hexagonal lanthanum oxide (P-3m1, no. 164), pair made of a vacancy on the O sublattice and a Sr dopant on a La site, charge 0, spin 1/2, on the O site with 6 La at a mean 2.73 Å, about Cs symmetry, nucleus: O with 4 La at 2.30 to 2.45 Å, 2.3 Å from the atom with the most spin
functional: hybrid DFT (HSE06)
isotropic hyperfine parameter a for ¹⁷O: -4.79 MHz
anisotropic ¹⁷O hyperfine coupling constant b (A∥ = a + 2b): -0.71 MHz
¹⁷O quadrupole coupling constant: -0.48 MHz
quadrupole asymmetry parameter: 0.10
Voronoi spin population of the atom: 0.005 electrons
site-projected net spin of s character (PAW sphere): 0.001 electrons